DFT results

At the GGA-PBEsol level, the band of the Si-O stretch of OH bonded to Si (2 modes per cell) at the reacting site before the step Hf-O-H* + SiCl4 → Hf-O-SiCl3* + HCl (earlier: HfCl4 binds at O-H and loses Cl as HCl, then H2O replaces the grafted group's Cl with OH, releasing HCl (three times)) on α-cristobalite SiO$_{2}$(101) with a single-silanol density of 4.9 nm⁻² (1.6 nm² cell) (remark: not checked against measurements) shows an I$_{IR}$ per cell (E ⊥ surface) of 67 km/mol.